1. H₄Hf₄I₄Se₃Te [R3m, rhombohedral]: HSE06+D3 mixing energy relative to HfTeHI and HfSeHI in the R3m structure 1.973 meV/atom